Computed values

## amorphous InGaZnO4 (cooled at 270 K/ps), Zn atom (neighbours O at 1.95, 2.04 and 2.05 Å; H at 1.61 Å; nearest metal Zn at 2.75 Å; 1.61 Å from the defect) at an O vacancy holding two H (charge 0; as two H on metals; the missing O was bonded to 3 Zn; nearest metals Zn at 1.6 Å, Zn at 2.1 Å, Zn at 2.3 Å, Zn at 3.1 Å and In at 3.7 Å)
HSE06 on r²SCAN geometries results
remark: such values missed their lab check; a learned potential made the glass; the sign means little, as η is near 1
C_Q (e²qQ/h) of ⁶⁷Zn: 14.0 MHz
η (EFG): 0.97

## amorphous SiO2 with 4.1 Si-CH3 per nm², surface O atom (bonded to Si, and to Ga of the adsorbate; 0.5 Å below the adsorbate-free surface's top heavy atom) beside reacted GaMe3 (split into C2H6Ga (on O) and CH3 (on Si)), coverage 0.69 per nm²
r²SCAN on r²SCAN+rVV10 geometries results
remark: one small patch, and a learned potential made the glass; other products may be lower
ground-state partial charge on O from Bader analysis: -1.47 e
final-state Bader charge of O, including the core-hole charge: -0.84 e